Task: estimate the r2SCAN+DMFT at 600 K with a fixed double counting result for tetragonal Ni6GaSi in P4/mmm.
Answer: magnetic ions' share of the states at the poorer edge of the gap by DMFT, taken as 0 if there is no gap or a wide band sets it 0.00 %

Task: estimate the r²SCAN result for trigonal FeNi8 in P-31m.
Answer: density 9.11 g/cm³, energy above competing phases 17 meV/atom, cohesive energy 4.70 eV/atom and states at Fermi level 0.92 per eV per atom

Task: estimate the r2SCAN+U result for triclinic V7O13 in P1.
Answer: calculated least direct gap 0.38 eV

Task: estimate the r²SCAN result for cubic ZrV in Fd-3m.
Answer: volume 18.1 Å³ per atom